Simulation summary

bare NiSi(010), in the setting Pnma, whose b is the shortest axis, N atom (bonded to 2 N, and to Si of the surface) of intact adsorbed benzotriazole, coverage 0.89 per nm² / r2SCAN+rVV10 (remark: the thin slab distorts; the surface is metastable, as it has a lower form) / d_min(N–N) 1.42 angstrom / longest N–N bond length 1.48 angstrom / nitrogen–silicon bond distance to the surface 1.85 angstrom / z − z(top heavy atom of the adsorbate-free surface) 1.5 angstrom
0.5 ML O(3-fold hollow)/Mo(110)-(2×1), N atom (bonded to 2 N, and to 2 Mo of the surface) of intact adsorbed benzotriazole, coverage 0.89 per nm² / r2SCAN+rVV10 / d_min(N–N) 1.34 angstrom / longest N–N bond length 1.36 angstrom / minimum N–Mo bond distance to the substrate 2.11 angstrom / longest N–Mo bond length to the surface 2.65 angstrom / z − z(top heavy atom of the adsorbate-free surface) 0.7 angstrom